Simulation summary

compound  symmetry  functional  calculated band gap [eV]
Cs2MnGeBr6  Fm-3m  HSE06  2.78
Nb2CrFe  P4/mmm  r2SCAN  0.00
Ru4Ga3Sn  P4/mmm  r2SCAN  0.00
BiSnSe  Cm  r²SCAN+rVV10  0.00
LiPdH2F8  P-1  HSE06  1.60
RbK(O2)3  C2/m  HSE06  1.37
Rb2LiInBr6  Fm-3m  HSE06  2.86
Sc2Ni2Cu  C2/c  r2SCAN  0.00
Ga2VBr2Cl6  P-3  HSE06  4.13
ScHfFeRu  F-43m  r2SCAN  0.00
Na4Be(NH2)6  Fdd2  HSE06  3.67
CsInF4·2H2O  C2/c  r2SCAN  5.90